DFT-HSE06 run on Heusler MnCo2Si in Fm-3m, Nb substituting for Si, 1 in 8 finished: electronic DOS in a window of about ±0.4 eV centered on the Fermi energy = 0.328 states/eV per atom, spin polarization near the Fermi level = 4.87 %, total spin magnetic moment of the cell = 41.26 μ_B, maximum spin magnetic moment on a single atom = 3.549 μ_B
HISS run on Y₂Pt₂Pd₄B in I4/mmm, No. 139, neutral Hᵢ center, supercell of 36 atoms finished: electronic DOS in a window of about ±0.4 eV centered on the Fermi energy = 0.290 states/eV per atom
HSE12 run on Ti4MoC4N in R-3m, S substituting for N, 1 in 4 finished: electronic DOS in a window of about ±0.4 eV centered on the Fermi energy = 0.259 states/eV per atom
HISS run on Zn₂GaMg in P-1, No. 2 finished: volume per atom = 17 Å³ per atom
optB88-vdW run on ScHfZnIn in P4mm, (110) surface, 6.7 Å film finished: electronic DOS in a window of about ±0.2 eV centered on the Fermi energy = 1.036 states/eV per atom
DFT (LDA) run on Mg₂CdY₃PtCu₂ in Amm2, No. 38 finished: calculated bandgap energy = 0.0 eV
rev-vdW-DF2 run on VSnS2Se2 in P-3m1, Sb substituting for Sn, 1 in 4 finished: substitution energy = 1.0 eV
r2SCAN+D3(BJ) run on Li₃OsO₄ in C2/m, No. 12, (0 1 0) face, 7.2 Å thick film (remark: not the ground state) finished: calculated bandgap energy = 0.0 eV
DFT-r2SCAN run on CaLaGaSi in Amm2, No. 38, Sn_Si center, 1 in every 7 substituted finished: unit cell dimension a = 4.132 angstrom, lattice constant b = 4.585 angstrom, length of lattice vector c = 11.19 angstrom, average distance from the dopant site to its 2 nearest neighbors = 2.753 angstrom, change in average atomic volume = 1.849 %
WC run on BaSrSeTe in R3m, No. 160, (11-20) face, 7.0 Å thick film (remark: doubtful: it includes the strain energy of another functional's geometry) finished: surface energy per unit area = 0.7 J/m²
SevenNet-0 (machine-learned potential) run on orthorhombic barium orthosilicate in Pnma, No. 62, Sb_Si center, 1 in every 4 substituted finished: substitution energy = 6.0 eV
DFT-PBEsol run on galena (lead sulfide) finished: calculated gap between the highest occupied and lowest unoccupied levels = 0.194 eV
HISS run on Zr₄PN₂ in Cmcm, No. 63, C_N center, 1 in every 8 substituted finished: electronic DOS in a window of about ±0.4 eV centered on the Fermi energy = 0.315 states/eV per atom
HSE12 run on Ta₂PtAl₃ in R-3m, No. 166, neutral Nᵢ center, supercell of 24 atoms finished: electronic DOS in a window of about ±0.4 eV centered on the Fermi energy = 0.239 states/eV per atom
DFT-PBEsol run on Hf₃N₂O₃ in Cmc2₁, No. 36, neutral V_N center (3-fold site), supercell of 32 atoms (remark: doubtful) finished: total spin magnetic moment of the cell = 0.500 μ_B, maximum spin magnetic moment on a single atom = 0.039 μ_B
HISS run on Ti₈AlSb₂ in C2/m, No. 12, (1 1 0) face, 11.8 Å thick film finished: calculated bandgap energy = 0.0 eV